First-principles data

At the r2SCAN+rVV10 level, the band of the Si-O stretch of O bonded to Al and Si (mixed with the Al-O stretch of O bonded to Al and Si; one mode per cell) at the reacting site before the step Al-O-H* + Hf(NMe2)4 → Al-O-Hf(NMe2)3* + HNMe2 (earlier: AlMe3 monomer binds at O-H and loses Me as CH4, then H2O replaces the grafted group's Me with OH, releasing CH4 (twice)) on hydroxylated (101) face of α-cristobalite SiO₂ with 4.9 OH nm⁻² present as single silanols (1.6 nm² cell) (remark: not checked against measurements) shows an IR intensity per cell with the field normal to the surface of 58 km/mol.